Sr2ZnAsPO8 in R3m, #160 by MACE-MPA-0 (machine-learned potential) (remark: without LO-TO splitting) => ω_max(Γ) 1063 cm-1
WSn2S4Se2 in P1, Cm order by LDA => N(E) within ~0.4 eV of E_F 0.329 states/eV per atom